- Cs2CuBr7 in I4/mmm: r²SCAN+rVV10 hole mass (in the ab plane) 1.1 m_e, hole mass (along c) 14 m_e
- KAm(NH2)4 in C2/c: DFT-r2SCAN hole mass (at 16° from c) 4.4 m_e, hole mass (at 16° from the normal to the bc plane) 22 m_e, hole mass (along b) 33 m_e